Calculated properties

A surface Hf atom (bonded to 6 O, and to O of the adsorbate; 1.3 Å below the adsorbate-free surface's top heavy atom; one of 2 alike) beside intact adsorbed acetic acid on pristine ($\bar{1}$11) facet of m-HfO$_{2}$ (at a coverage of 0.76/nm²) was studied in r²SCAN on r²SCAN+rVV10 geometries (remark: at best metastable, as a reacted form is lower), where its Bader charge of Hf (ground state) equals 2.67 e, its Bader charge of Hf (with the core hole, counting its charge) equals 2.80 e and its range of the initial-state Hf 4f7/2 shifts over the like atoms (highest less lowest) equals 0.19 eV.
Within r²SCAN, interstitial O in HfZrO4 (Pc) (polar orthorhombic phase, Hf and Zr in alternate (001) planes, charge -2, atom: Hf with 8 O at 2.06 to 2.32 Å, 2.1 Å from the defect) is found to have a Bader charge of Hf (ground state) of 2.64 e and a change in the Bader charge of Hf (from the perfect crystal) of -0.02 e.
Within r²SCAN on r²SCAN+rVV10 geometries, a Hf atom (in C10H10Hf; bonded to 8 C, and to 4 W of the surface) of reacted HfCp2Me2 (split into C10H10Hf (on W) and 2 × CH3 (on W)) on adsorbate-free W(110) (at a coverage of 0.88/nm²) (remark: other products may be lower) is found to have a Bader charge of Hf (ground state) of 1.62 e, a Bader charge of Hf (with the core hole, counting its charge) of 1.12 e and an adsorbate's gain of Bader electrons with the core hole (which overstates the charge transfer) of 1.30.
Within r²SCAN on r²SCAN+rVV10 geometries, a Hf atom (in Cl3Hf; bonded to 3 Cl, and to 2 O of the surface) of the adsorbed product of the step O-H* + HfCl4 → O-HfCl3* + HCl on hydroxylated bixbyite In2O3(111), with 3.4 bridging OH per nm² (coverage 0.56 per nm²) (remark: the product may have lower forms) is found to have a Bader charge of Hf (ground state) of 2.46 e, a Bader charge of Hf (with the core hole, counting its charge) of 2.51 e and an adsorbate's gain of Bader electrons with the core hole (which overstates the charge transfer) of 0.40.
Within r²SCAN on r²SCAN+rVV10 geometries, a Hf atom (bonded to 4 Br, and to O of the surface) of intact adsorbed HfBr4 on α-cristobalite SiO2(101) with 2.4 OSiMe3 and 2.4 OH per nm² (coverage 0.61 per nm²) (remark: one of several forms of this termination) is found to have a Bader charge of Hf (ground state) of 2.24 e, a Bader charge of Hf (with the core hole, counting its charge) of 2.14 e and an adsorbate's gain of Bader electrons with the core hole (which overstates the charge transfer) of 0.20.